[LDA] fcc rhodium: density of states within about 0.4 eV of the Fermi level = 1.430 states/eV per atom
[HSE06] SbAs3Ag4Se8 (R-3m) (remark: doubtful: it includes the strain energy of another functional's geometry): formation energy = -0.09 eV/atom